First-principles data

| Compound | Symmetry | Case | Theory | Remark | Result |
|---|---|---|---|---|---|
| rutile TiO2 | P42/mnm | Mn on Ti's site, net spin 4 μB at charge -1 and 5 μB at charge -2 | DFT-r2SCAN | depends on the cell's size; the host also self-traps holes; such energies were too low in their lab check | E_em for hole capture at q = -2 (vertical, if radiative) 0.97 eV |
| monoclinic HfO2 | - | (Zr_Hf–La_Hf) defect complex, net spin 1 μB at charge 0 and 0 μB at charge -1 | DFT-r2SCAN | such energies were too low in their lab check | E_em for electron capture at q = 0 (vertical, if radiative) 3.24 eV |